MnS2 [R-3m], sheet, 2-layer-thick film | r2SCAN+rVV10 | cleavage energy 0.22 J m⁻²
TiPtSe4 [C2/m], sheet, 3-layer-thick film | optB88-vdW | cleavage energy 0.42 J m⁻²
HfSnS4 [Pmc21], sheet, 1-layer | PET-OMAD-S+D3(BJ) (machine-learned potential) | cleavage energy 0.52 J m⁻²
CuSe2Cl [P21/c], sheet, 1-layer | rVV10 | cleavage energy 0.35 J m⁻²
Sb2AsS2 [C2/m], sheet, 2-layer-thick film | HSE06+D3 | cleavage energy 0.43 J m⁻²
GeSbTe [Pnna], sheet, 2-layer-thick film | rev-vdW-DF2 | cleavage energy 0.36 J m⁻²
ZnS2C2O6F6 [R-3], sheet, 1-layer | r2SCAN+D3(BJ) | cleavage energy 0.12 J m⁻²
MnCoS2 [P-4m2], sheet, 2-layer-thick film | rev-vdW-DF2 | cleavage energy 0.40 J m⁻²